{"compound": "TiVI₆", "space_group": "P-31m, No. 162", "system": "+1% uniaxial strain along [0001], other dimensions held", "method": "LDA (VWN)", "net magnetic moment μ [μB/atom]": 0.32}
{"compound": "GeSi₂C₃", "space_group": "P6₃mc, No. 186", "system": "on the lattice of TiSi2C3", "method": "HSE06", "calculated minimum direct energy gap [eV]": 4.229}
{"compound": "spinel CdIn2O4", "space_group": "Fd-3m", "system": "-2% biaxial strain in the (110) plane", "experiment": "unstrained CdIn2O4 (spinel, Fd-3m): density = 6.92 g/cm³ (powder)", "method": "PBE", "D_calc [g/cm³]": 6.807, "mean nearest-neighbour (NN) spacing [Å]": 2.194, "minimum first-shell distance around In [Å]": 2.190, "longest In bond length in the first coordination shell [Å]": 2.214, "out-of-plane strain ε⊥ for the (110) orientation [%]": 1.976}
{"compound": "Y₆NiI₁₀", "space_group": "P-1, No. 2", "system": "-0.75% uniaxial strain along [001]", "method": "PBEsol", "calculated minimum direct energy gap [eV]": 0.417}
{"compound": "Ir₄ZrGa₃", "space_group": "Im-3m, No. 229", "method": "PBE", "formation energy from the elements [eV/atom]": -0.48}
{"compound": "WVS4", "space_group": "P-6m2", "system": "-3% biaxial strain in the (0001) plane", "method": "PBE+D3(BJ)", "length of lattice vector a [Å]": 3.052, "c [Å]": 11.96, "D_calc [g/cm³]": 6.244, "mean nearest-neighbour (NN) spacing [Å]": 2.353, "minimum first-shell distance around V [Å]": 2.318, "longest V bond length in the first coordination shell [Å]": 2.318}
{"compound": "CaMg₄Ta", "space_group": "P-6m2, No. 187", "system": "on the lattice of CaMg4Hf", "method": "PBE", "density of states within about 0.4 eV of the Fermi energy [states/eV per atom]": 0.827}
{"compound": "MnPtAgGa", "space_group": "F-43m, No. 216", "method": "PBE", "calculated band gap [eV]": 0.00}